Calculated properties

[r²SCAN] ordered MgIn₀.₅Ga₀.₅ in P4/mmm: CIELAB lightness L* = 90, CIELAB a* = -4, yellowness (b*) = -4, CIE 1976 a,b chroma = 5
[r2SCAN+rVV10] Bi4 S1 Y5 in I4/m: CIELAB lightness L* = 69, CIELAB a* = -2, yellowness (b*) = 1, CIE 1976 a,b chroma = 2
[r²SCAN] Rh3 Ti2 in I4/mmm: CIELAB lightness L* = 76, CIELAB a* = -1, yellowness (b*) = -2, CIE 1976 a,b chroma = 3
[r²SCAN] ScAg8Zn4 in I4/mmm: CIELAB lightness L* = 88, CIELAB a* = -2, yellowness (b*) = 7, CIE 1976 a,b chroma = 7
[r²SCAN] Fe3 Ga3 Mn2 in Pmmm: CIELAB lightness L* = 78, CIELAB a* = -1, yellowness (b*) = 3, CIE 1976 a,b chroma = 4
[r²SCAN] Fe3 Mn2 Zn1 in P4/mmm: CIELAB lightness L* = 82, CIELAB a* = 0.00, yellowness (b*) = 3, CIE 1976 a,b chroma = 3
[r²SCAN] LaIr4B4 in P42/n: CIELAB lightness L* = 74, CIELAB a* = -1, yellowness (b*) = 3, CIE 1976 a,b chroma = 3
[r²SCAN] CaY5Rh6 in Immm: CIELAB lightness L* = 73, CIELAB a* = 5, yellowness (b*) = 15, CIE 1976 a,b chroma = 16
[r²SCAN] Be3 Pt4 Ta1 in P4/mmm: CIELAB lightness L* = 79, CIELAB a* = 1, yellowness (b*) = 3, CIE 1976 a,b chroma = 3
[r²SCAN] Ge2 Hf1 Zn1 in P4/nmm: CIELAB lightness L* = 78, CIELAB a* = 2, yellowness (b*) = 2, CIE 1976 a,b chroma = 3
[r²SCAN] Au1 Nb1 Ni1 Zn1 in P4mm: CIELAB lightness L* = 78, CIELAB a* = 2, yellowness (b*) = 10, CIE 1976 a,b chroma = 11
[r²SCAN] Al2 Ni1 Pt3 Y2 in P3m1: CIELAB lightness L* = 77, CIELAB a* = 3, yellowness (b*) = 7, CIE 1976 a,b chroma = 8
[r²SCAN] Ag1 Mg2 Rh1 in Fm3̄m: CIELAB lightness L* = 81, CIELAB a* = 4, yellowness (b*) = 13, CIE 1976 a,b chroma = 14
[r²SCAN] Pd3 Si1 Sr1 in Imma: CIELAB lightness L* = 77, CIELAB a* = 1, yellowness (b*) = -1, CIE 1976 a,b chroma = 2
[r²SCAN] Lu2NS in P63/mmc: CIELAB lightness L* = 63, CIELAB a* = 0.00, yellowness (b*) = 7, CIE 1976 a,b chroma = 7
[r²SCAN] BaSr2CaAg in P4/mmm: CIELAB lightness L* = 79, CIELAB a* = -8, yellowness (b*) = 6, CIE 1976 a,b chroma = 10
[r²SCAN] Ag1 Ga1 Sc1 in C2/m: CIELAB lightness L* = 74, CIELAB a* = 1, yellowness (b*) = 5, CIE 1976 a,b chroma = 5
[r²SCAN] Cu1 Fe2 Ge2 in Pmma: CIELAB lightness L* = 78, CIELAB a* = -1, yellowness (b*) = 0.00, CIE 1976 a,b chroma = 1
[r²SCAN] Zr3TiSb2P2 in P3m1: CIELAB lightness L* = 74, CIELAB a* = 1, yellowness (b*) = 0.00, CIE 1976 a,b chroma = 1
[r²SCAN] Bi1 C1 Y3 in Pm3̄m: CIELAB lightness L* = 62, CIELAB a* = 8, yellowness (b*) = -2, CIE 1976 a,b chroma = 9
[r²SCAN] Cu4 In1 La2 Zn3 in P4̄m2: CIELAB lightness L* = 84, CIELAB a* = -1, yellowness (b*) = 8, CIE 1976 a,b chroma = 8
[r²SCAN] Ca1 Ir1 Sn1 in P4/nmm: CIELAB lightness L* = 73, CIELAB a* = 0.00, yellowness (b*) = 7, CIE 1976 a,b chroma = 7
[r2SCAN+rVV10] Ir2 Sb4 Sr3 in C2/m: CIELAB lightness L* = 74, CIELAB a* = -1, yellowness (b*) = 5, CIE 1976 a,b chroma = 5
[r²SCAN] NiAs-type CuSn: CIELAB lightness L* = 92, CIELAB a* = -2, yellowness (b*) = 2, CIE 1976 a,b chroma = 3